Simulation summary

crystal; space group; case; method; result
TiW4B6 (titanium tungsten boride); Cmmm; (001)-oriented surface, top layer W2B4, then TiW2B2; r²SCAN; work function 5.00 eV
Ba2IrO4 (barium iridium oxide); I4/mmm; (101)-oriented surface, top layer half a layer of Ba, then O; r²SCAN; "mean surface energy 0.94 J/m²; mean tensile surface stress averaged over directions 2.2 N/m"
EuAuAs (europium gold arsenide); P6_3/mmc; (10-10)-oriented surface, top layer half a layer of Eu, then AuAs; r²SCAN; work function 2.56 eV
BaAu2P4 (barium gold phosphide); Fddd; S_P; HSE06; "transition level above valence band (+1/0) 0.67 eV; transition level below conduction band (+1/0) 0.01 eV"